Calculated properties

r2SCAN predicts that HfZr$_{3}$Au$_{4}$Al$_{4}$ (#44) (remark: doubtful: the cell and its end members may not have kept one structure) has an energy of mixing from ZrAuAl and HfAuAl in the P-6m2 structure of -8.769 meV/atom.

HSE06 predicts that Hf$_{3}$ZrAu$_{4}$Al$_{4}$ (#44) (remark: doubtful: the reference from which the result counts may be unsound) has an energy of mixing from ZrAuAl and HfAuAl in the P-6m2 structure of -16.25 meV/atom.